Simulation summary

With DFT (PBEsol), we obtain for rhombohedral ordered Cd0.75Zn0.25S0.5Te0.5 (space group R3m) (under biaxial strain of -0.5% in the (0001) plane) an atomic volume of 27.5 A^3/atom.